At the r2SCAN with a full core hole level, an O atom (neighbours Ga at 1.75 Å (which has 3 O), Zn at 1.98 Å (5 O), Zn at 2.01 Å (4 O); 3.06 Å from the defect) at an O vacancy (charge +2; the missing O was bonded to 2 Ga and 1 Zn; nearest metals Ga at 2.3 Å, Ga at 2.8 Å, Zn at 3.4 Å and In at 4.0 Å) in low-density amorphous structure of InGaZnO4 at 5.24 grams per cubic centimetre (broadening = 1 eV, energy calibrated to expt. ZnO peak) (remark: not checked against measurements; a learned potential made the glass) shows an O K-edge XANES peak height (absolute cross section, peak 1 of 4) of 0.52 Mb, an O K-edge XANES peak height (absolute cross section, 2nd of 4 peaks) of 0.84 Mb, a photoabsorption cross-section σ at the 3rd of 4 O K-edge peaks of 0.67 Mb and an oxygen K-edge X-ray absorption cross section at peak 4 of 4 of 0.80 Mb.